Simulation summary

Q: What does r2SCAN meta-GGA give for Hf2 Si2 Zr1 (P4/mbm)?
A: The permittivity at 633 nm (ε1) is 3.5 and the permittivity at 633 nm (ε2) is 19.

Q: What does r2SCAN meta-GGA give for Mn3 Si4 (I4/mmm)?
A: The permittivity at 633 nm (ε1) is 19 and the permittivity at 633 nm (ε2) is 16.

Q: What does r2SCAN meta-GGA give for NbPt8Ga2 (C2/m)?
A: The permittivity at 633 nm (ε1) is 7.3 and the permittivity at 633 nm (ε2) is 34.

Task: estimate the r2SCAN meta-GGA result for Cu2 Pd1 Zr2 (P4/mbm).
Answer: permittivity at 633 nm (ε1) -1.2 and permittivity at 633 nm (ε2) 16

Q: What does r2SCAN meta-GGA give for CaScAu2Ga2 (P-3m1)?
A: The permittivity at 633 nm (ε1) is 3.1 and the permittivity at 633 nm (ε2) is 20.

Q: What does r2SCAN meta-GGA give for As5 Ca2 Pd3 (Ibam)?
A: The permittivity at 633 nm (ε1) is -2.3 and the permittivity at 633 nm (ε2) is 15.

Q: What does r2SCAN meta-GGA give for C2 P1 Sc6 Se3 (C2/m)?
A: The permittivity at 633 nm (ε1) is 15 and the permittivity at 633 nm (ε2) is 7.9.

Task: estimate the r2SCAN meta-GGA result for Ir1 Rh1 Ru1 V1 (Pmmm).
Answer: permittivity at 633 nm (ε1) -1.2 and permittivity at 633 nm (ε2) 54

Q: What does r2SCAN meta-GGA give for ScRhPtCu (F-43m)?
A: The permittivity at 633 nm (ε1) is -5.0 and the permittivity at 633 nm (ε2) is 27.

Task: estimate the r2SCAN+rVV10 result for As1 P1 Sb2 Th4 (P2/m).
Answer: permittivity at 633 nm (ε1) 4.7 and permittivity at 633 nm (ε2) 6.1

Q: What does r2SCAN meta-GGA give for C6 Mo1 Ti5 (C2/m)?
A: The permittivity at 633 nm (ε1) is 12 and the permittivity at 633 nm (ε2) is 14.

Task: estimate the r2SCAN meta-GGA result for Ca2 Cd1 Mg3 (P6$_{3}$/mmc).
Answer: permittivity at 633 nm (ε1) -16 and permittivity at 633 nm (ε2) 9.2

Q: What does r2SCAN meta-GGA give for monoclinic Ta$_{6}$S?
A: The permittivity at 633 nm (ε1) is 4.9 and the permittivity at 633 nm (ε2) is 27.

Q: What does r2SCAN meta-GGA give for Ir9 Ta2 Zr1 (P4/mmm)?
A: The permittivity at 633 nm (ε1) is 18 and the permittivity at 633 nm (ε2) is 21.

Task: estimate the r2SCAN meta-GGA result for Co1 P1 Pa1 (P$\bar{3}$m1).
Answer: permittivity at 633 nm (ε1) 4.4 and permittivity at 633 nm (ε2) 25

Task: estimate the r2SCAN meta-GGA result for Cu6AuSi (P-6m2).
Answer: permittivity at 633 nm (ε1) -16 and permittivity at 633 nm (ε2) 14

Task: estimate the r2SCAN meta-GGA result for BaMg6Tl2 (P4/mmm).
Answer: permittivity at 633 nm (ε1) -17 and permittivity at 633 nm (ε2) 20

Q: What does r2SCAN meta-GGA give for Sc6SbP2S3 (C2/m)?
A: The permittivity at 633 nm (ε1) is 4.5 and the permittivity at 633 nm (ε2) is 6.5.

Q: What does r2SCAN meta-GGA give for Cr2 Ti1 W1 (Fm$\bar{3}$m)?
A: The permittivity at 633 nm (ε1) is 19 and the permittivity at 633 nm (ε2) is 27.

Task: estimate the r2SCAN meta-GGA result for Ga2 Pt1 Sr1 Zn1 (I$\bar{4}$m2).
Answer: permittivity at 633 nm (ε1) -9.2 and permittivity at 633 nm (ε2) 11

Task: estimate the r2SCAN meta-GGA result for As1 In2 Pd8 (Immm).
Answer: permittivity at 633 nm (ε1) -8.1 and permittivity at 633 nm (ε2) 17

Task: estimate the r2SCAN+rVV10 result for CsCl-type PbTe.
Answer: permittivity at 633 nm (ε1) 34 and permittivity at 633 nm (ε2) 35

Q: What does r2SCAN meta-GGA give for Al1 Mg6 Zn5 (Cmmm)?
A: The permittivity at 633 nm (ε1) is -20 and the permittivity at 633 nm (ε2) is 15.

Q: What does r2SCAN meta-GGA give for In2 Pd3 (P6$_{3}$/mmc)?
A: The permittivity at 633 nm (ε1) is -12 and the permittivity at 633 nm (ε2) is 20.

Task: estimate the r2SCAN meta-GGA result for Si1 V2 (Pnma).
Answer: permittivity at 633 nm (ε1) 4.2 and permittivity at 633 nm (ε2) 27

Q: What does r2SCAN meta-GGA give for Ga1 Ni2 Zn1 (Fm$\bar{3}$m)?
A: The permittivity at 633 nm (ε1) is -4.7 and the permittivity at 633 nm (ε2) is 10.

Q: What does r2SCAN meta-GGA give for Ge4 La3 Zn4 (Immm)?
A: The permittivity at 633 nm (ε1) is 7.5 and the permittivity at 633 nm (ε2) is 20.

Q: What does r2SCAN meta-GGA give for Al3 Ir2 La1 (Cmcm)?
A: The permittivity at 633 nm (ε1) is -5.7 and the permittivity at 633 nm (ε2) is 15.

Q: What does r2SCAN meta-GGA give for Al2 C1 N1 Zr4 (P$\bar{3}$m1)?
A: The permittivity at 633 nm (ε1) is 4.3 and the permittivity at 633 nm (ε2) is 17.

Task: estimate the r2SCAN meta-GGA result for Ba1 Ni4 Si12 (Im$\bar{3}$).
Answer: permittivity at 633 nm (ε1) -2.3 and permittivity at 633 nm (ε2) 26

Task: estimate the r2SCAN meta-GGA result for Ba3ZnGa2 (Cmmm).
Answer: permittivity at 633 nm (ε1) -11 and permittivity at 633 nm (ε2) 14

Task: estimate the r2SCAN meta-GGA result for SrPd6As4 (P-6m2).
Answer: permittivity at 633 nm (ε1) -5.0 and permittivity at 633 nm (ε2) 12